Calculated properties

Crystal  Symmetry  System  Functional  Remark  Isotropic ²⁹Si hyperfine coupling a [MHz]  Axial ²⁹Si hyperfine coupling b (A∥ = a + 2b) [MHz]
elemental silicon  -  complex formed by a substitutional Se dopant and a substitutional Se dopant, charge +1, spin 1/2, about D3d symmetry, nucleus: Si with 4 Si at 2.35 to 2.37 Å, 2.35 Å from the atom with the most spin, mean of 12 alike  DD-PBE0 on HSE06 geometries  probably depends on the cell's size; sensitive to the k-mesh; the isotropic part lacks core polarization  3.11  -0.30
4H-SiC  P63mc  Os on Si's site, 4H polytype, charge +1, spin 1/2, on the quasi-cubic site of Si, about Cs symmetry, nucleus: Si with 4 C at 1.87 to 1.91 Å, 3.11 Å from the atom with the most spin, mean of 4 alike  PBEsol on HSE06 geometries  the isotropic part lacks core polarization  -28.9  -4.00